The (1 0 0) face of Mg2SnSiN4 [I-4] (d_slab = 4.7 Å) was studied in LDA, where its E_vac − E_VBM equals 4.60 eV.
Neutral interstitial oxygen in SnGe2SiO8 [C2/m] (36-atom supercell, referenced to the pure elements) was studied in PBEsol, where its E_f equals 2.48 eV.
Within LDA, an isolated sheet of HfZrSe4 [C2/m] (number of layers: 1) is found to have an EA of 5.38 eV.
Within r2SCAN, the (1 0 0) face of TaMoC2 [Imm2] (d_slab = 7.4 Å) is found to have an electronic DOS in a window of about ±0.2 eV centered on the Fermi energy of 0.675 states/eV per atom.
Within r2SCAN, Ti3Nb2N5 [I4/mmm] is found to have an electronic DOS in a window of about ±0.4 eV centered on the Fermi energy of 0.393 states/eV per atom.
The (11-20) face of MoRu [P-6m2] (d_slab = 9.7 Å) was studied in PBE, where its electronic DOS in a window of about ±0.2 eV centered on the Fermi energy equals 1.066 states/eV per atom.
Within PBEsol, LaAg2 [Fd-3m] is found to have a unit cell dimension a of 8.088 Å.
Within PBEsol, the (001) surface of monoclinic GaAlO3 [C2/m] (22.2 Å film) is found to have an average nearest-neighbor distance ⟨dNN⟩ of 1.799 Å, a slab thickness between the outermost nuclei of 21.22 Å and a min. internuclear distance of 1.739 Å.
Within r2SCAN, an isolated sheet of H2MgO2 is found to have an average in-plane Young's modulus of the sheet of 73.93 N/m.
The (11-20) face of MgZn3S2Se2 [P3m1] (d_slab = 5.9 Å) was studied in HSE06@PBE, where its EA equals 3.12 eV.
Experimentally, WO2 (P21/c) has a work function of 4.95 eV. The (0 0 1) face of rutile-type WO2 (d_slab = 5.4 Å) was studied in PBEsol, where its electron work function equals 3.98 eV.
A thin (110)-oriented layer of ScS (~11 Å thick, outermost Sc replaced by Lu) was studied in r2SCAN, where its electronic DOS in a window of about ±0.2 eV centered on the Fermi energy equals 0.505 states/eV per atom.
Within rSCAN, the (0 0 1) face of CdCl2 [Pnnm] (d_slab = 3.9 Å) is found to have an EA of 4.30 eV.
The (010) surface of Ca3Au [Pnma] (14.6 Å film) was studied in PBEsol, where its electronic DOS in a window of about ±0.2 eV centered on the Fermi energy equals 0.892 states/eV per atom.
Within CHGNet 0.3.0 (machine-learned potential), MgCdTe2 [P3m1] is found to have a mean atomic volume of 35.3 Å³ per atom.
Ga4B2Sb5P [P1] was studied in PET-MAD-S 1.6 (machine-learned potential), where its ΔEf equals 0.00 eV/atom.
The (11-20) face of Ta2C [R-3m] (d_slab = 4.6 Å) was studied in PBEsol, where its specific surface energy equals 3.50 J/m2.
Cadmium replacing copper in Cu2TlTe2 [I4/mmm] (substitution level 1/10) was studied in PBEsol, where its substitution energy equals 0.01 eV.
Pb [Fm-3m] was studied in PBEsol (remark: doubtful), where its electronic DOS in a window of about ±0.4 eV centered on the Fermi energy equals 0.488 states/eV per atom.
Sb2SeS2 [Pnma] was studied in MACE-MPA-0+D3(BJ) (machine-learned potential), where its ΔEf equals -0.35 eV/atom.
Within PET-OMAD-S (machine-learned potential), InGa4AlN6 [P3] is found to have a ΔEf of -0.65 eV/atom.
HfZr3C2N2 [C2] was studied in PET-MAD-S 1.6 (machine-learned potential), where its mean atomic volume equals 12.5 Å³ per atom.
Tellurium replacing bromine in a sheet of Ge2PBr (substitution level 1/8) was studied in PET-OMat-S (machine-learned potential), where its substitution energy equals 0.92 eV.
The (1 1 0) face of zinc blende AlSb (d_slab = 17.4 Å) was studied in PBEsol, where its specific surface energy equals 0.63 J/m2.